DFT results

r2SCAN+rVV10//rev-vdW-DF2 run on atomic Cl adsorbed on Al-terminated Al3Ta(110) (remark: the same calculation in rev-vdW-DF2 missed its lab check) finished: adsorption energy (negative if bound) = -3.92 eV, formation energy (against HCl(g) and H2(g)) = -1.65 eV
PBE0-D3(BJ)//ωB97X-D3(BJ) run on gaseous IrBr⁻, quartet, anion of: iridium monobromide (remark: a ground state's spin is unsure) finished: electronic energy of the doublet relative to the quartet = 0.14 eV